r2SCAN+rVV10 with independent particles and HSE06's gap, at long wavelengths predicts that GeS (Cmc21) has a zero-frequency birefringence at the independent-particle level of 0.802 and a static refractive index in the independent-particle approximation of 4.34. In the lab, GeS (Pnma) shows a refractive index of 3.267 (at 589 nm).
PBEsol predicts that CaRhIr (Imma) has an electron-phonon resistivity at 300 K of 84 μΩ-cm.